First-principles data

Compound, Symmetry, Method, Result
SnGe3I8, "R-3m, #166", r2SCAN+rVV10, E above hull 9 meV atom⁻¹; cohesive energy of the solid 2.63 eV per atom; crystal density 5.04 g/cc; ΔEf with SOC -0.339 eV per atom
Sc2OSe2, "C2/m, #12", DFT (r2SCAN), splitting of the top two valence bands 0.02 eV
Na4Mn3ZrSe8, "R-3m, #166", DFT (r2SCAN), average volume per atom 22.2 Å^3/atom
WNiRh2, "I4/mmm, #139", DFT (r2SCAN), ħω_p 4.81 eV; r.m.s. Fermi speed 3.79 ×10⁵ m/s; electrical resistivity times electron MFP 9.41 ×10⁻¹⁶ Ω m²; plasma frequency along the direction where it is lowest 4.59 eV; largest intraband plasma frequency 5.23 eV; best-axis ρλ 7.15 ×10⁻¹⁶ Ω m²